r2SCAN+rVV10 run on (10-10)-oriented AlN with one Al–OH bond per surface Al and one N–H bond per surface N, etch step *Al + *NH2 + HF(g) → *Al-F + NH3(g) (HF turning NH2 into NH3; once the site has reacted with 1 HF), in-plane cell area of 0.93 nm² (remark: the surface is metastable, as it has a lower form) finished: Al-F distance in the product between the atoms that were meant to bond = 3.73 Å